First-principles data

Within SevenNet-l3i5+D3(BJ) (machine-learned potential), Mg2PCl (space group R3m) is found to have an isotropic shear modulus μ (Hill approximation) of 13.00 GPa, an E_Hill of 36.05 GPa, a C11 of 90.33 GPa, a C12 of 60.97 GPa, a C13 of 33.76 GPa and a C33 of 61.06 GPa.

Cu6GaGe (copper gallium germanide) (space group Pmm2, orthorhombic) was studied in PET-OMAD-S (machine-learned potential), where its isotropic shear modulus μ (Hill approximation) equals 46.44 GPa, its E_Hill equals 124.5 GPa, its νH equals 0.340, its speed of sound (longitudinal, polycrystalline) equals 4.617 km s⁻¹, its transverse sound velocity vt of the polycrystalline aggregate equals 2.273 km s⁻¹ and its Debye temperature derived from elastic moduli equals 331.1 K.

K2SbNbO6 (space group Fm-3m, cubic) was studied in SevenNet-l3i5 (machine-learned potential), where its isotropic shear modulus μ (Hill approximation) equals 107.2 GPa, its E_Hill equals 265.2 GPa, its C11 equals 360.1 GPa, its C12 equals 71.40 GPa, its C44 equals 87.77 GPa and its νH equals 0.236.

Within MACE-MPA-0 (machine-learned potential), Ca2TiPbO6 (calcium titanium lead oxide) (space group P4/mmm, tetragonal) is found to have an isotropic shear modulus μ (Hill approximation) of 66.89 GPa, an E_Hill of 174.1 GPa, a C11 of 243.3 GPa, a C12 of 119.0 GPa, a C13 of 81.74 GPa and a C33 of 265.4 GPa.

InGaSb2 (indium gallium antimonide) (space group P3m1, trigonal) was studied in PBE (remark: doubtful), where its isotropic shear modulus μ (Hill approximation) equals 22.53 GPa, its E_Hill equals 56.78 GPa, its C11 equals 71.30 GPa, its C12 equals 25.95 GPa, its C13 equals 18.47 GPa and its C33 equals 87.10 GPa.

Within EAM (force field), fcc Ni is found to have an isotropic shear modulus μ (Hill approximation) of 90.42 GPa, an E_Hill of 233.7 GPa, a C11 of 253.7 GPa, a C12 of 154.3 GPa, a C44 of 134.9 GPa and a νH of 0.292. In the lab, it shows a shear modulus of 78.5 GPa (fcc), a Young's modulus of 207 GPa (fcc, average), a C11 of 245 GPa (single crystal, 300 K), a C12 of 154.9 GPa (fcc, 298 K), a C44 of 125 GPa (single crystal, 300 K) and a Poisson's ratio of 0.3 (fcc, 298 K).

Ba2PbNbO6 (barium lead niobium oxide) (space group P4/mmm, tetragonal) was studied in MACE-MPA-0 (machine-learned potential), where its isotropic shear modulus μ (Hill approximation) equals 52.98 GPa, its E_Hill equals 137.5 GPa, its C11 equals 183.1 GPa, its C12 equals 86.33 GPa, its C13 equals 65.21 GPa and its C33 equals 221.4 GPa.

Ag2ZnSiS4 (space group I-42m) was studied in SevenNet-0 (machine-learned potential), where its isotropic shear modulus μ (Hill approximation) equals 14.28 GPa, its E_Hill equals 39.19 GPa, its C11 equals 61.81 GPa, its C12 equals 43.71 GPa, its C13 equals 44.30 GPa and its C33 equals 72.77 GPa.